1. zincblende GaP in F-43m, no. 216, (110) surface, 9.6 Å film: r2SCAN (remark: doubtful: it includes the strain energy of another functional's geometry) surface energy per unit area 0.9 J/m2; vs experimental value: surface energy = 1.9 J/m² (zinc-blende, (110) face)
2. In2Ga2PAs3 in Cm, no. 8, (010) surface, 10.3 Å film: PW91 (remark: doubtful: it includes the strain energy of another functional's geometry) surface energy per unit area 0.5 J/m2
3. GdPt3 in Pm-3m, no. 221, (111) surface, 9.4 Å film: r2SCAN surface energy per unit area 1.6 J/m2
4. α-cristobalite SiO2 in P4_12_12, no. 92, (100) surface, 5.0 Å film: LDA surface energy per unit area 0.9 J/m2; vs experimental value: SiO2 (phase not stated): mean surface energy = 0.307 J/m² (silica)
5. rutile MgF2 in P42/mnm, (001) surface, 4.5 Å film: PW91 (remark: doubtful: it includes the strain energy of another functional's geometry) surface energy per unit area 1.0 J/m2
6. LiCrSSe in R3m, (11-20) surface, 3.6 Å film: vdW-DF-cx surface energy per unit area 0.8 J/m2
7. Ag2S in Cmcm, no. 63, (010) surface, 14.8 Å film: PBE+D3(BJ) (remark: doubtful: it includes the strain energy of another functional's geometry) surface energy per unit area 0.4 J/m2
8. HfFe6Ge6 in P6/mmm, (10-11) surface, 7.5 Å film: SevenNet-0 (machine-learned potential) (remark: not the ground state) surface energy per unit area 1.1 J/m2
9. KAgBr2 in P-3m1, (10-10) surface, 14.7 Å film: PW91 surface energy per unit area 0.1 J/m2
10. Si2P2O in Cmc21, (010) surface, 9.5 Å film: SevenNet-0 (machine-learned potential) surface energy per unit area 0.5 J/m2
11. CoCu in P-6m2, no. 187, (11-20) surface, 6.2 Å film: PBE surface energy per unit area 1.9 J/m2
12. Pd2HgCoO4 in C2/m, no. 12, (100) surface, 5.9 Å film: PBE (remark: doubtful: it includes the strain energy of another functional's geometry) surface energy per unit area 1.4 J/m2